Calculated properties

crystal, system, theory, remark, C_Q(¹¹⁵In) [MHz]
amorphous InGaZnO₄ (a-InGaZnO₄), "In atom (bonded to 6 O; 3.96 Å from the defect) at an O vacancy holding two H (charge +2; as one H on metal and a hydroxyl; the missing O was bonded to 1 In, 1 Ga and 1 Zn; nearest metals Zn at 1.9 Å, Ga at 2.0 Å, In at 2.5 Å, Ga at 2.7 Å and Ga at 3.1 Å)", LAK on r²SCAN geometries, "such values missed their lab check, which had only other elements; a learned potential made the glass", -97